Simulation summary

At the r²SCAN level, Li₂CdSiSe₄ [Pnma] shows a mass density of 3.93 g/cm3, an energy relative to competing phases of 33 meV atom⁻¹ and a cohesive energy per atom of 3.32 eV atom⁻¹.
At the r²SCAN level, NaMg15Hf15CrB64 [P6/mmm] shows a mass density of 6.72 g/cm3, an energy relative to competing phases of 44 meV atom⁻¹, a cohesive energy per atom of 5.99 eV atom⁻¹ and a DOS at EF of 0.12 per eV per atom.
According to PBEsol, Dy₆Ni₁₆Si₇ [Fm3̄m] has a mass density of 8.96 g/cm3 and a DOS at EF of 0.73 per eV per atom.
At the r²SCAN level, Sr₂CoRuO₆ [C2] shows a mass density of 5.97 g/cm3 and a cohesive energy per atom of 5.23 eV atom⁻¹.
At the r²SCAN level, LaCuO2 [P63/mmc] shows a mass density of 5.38 g/cm3, an energy relative to competing phases of 19 meV atom⁻¹ and a cohesive energy per atom of 5.87 eV atom⁻¹.
According to r²SCAN, Ca₇Ta₁₆TeO₄₈ [Cm] has a mass density of 7.21 g/cm3, an energy relative to competing phases of 94 meV atom⁻¹ and a cohesive energy per atom of 7.01 eV atom⁻¹.
According to r²SCAN, Ni₉Si₂As [P3̄m1] has a mass density of 8.57 g/cm3, an energy relative to competing phases of 25 meV atom⁻¹, a cohesive energy per atom of 4.84 eV atom⁻¹ and a DOS at EF of 0.33 per eV per atom.
At the r²SCAN level, Zr₂TiSi₂ [P4/mbm] shows a mass density of 5.35 g/cm3, an energy relative to competing phases of 21 meV atom⁻¹, a cohesive energy per atom of 5.98 eV atom⁻¹ and a DOS at EF of 0.39 per eV per atom.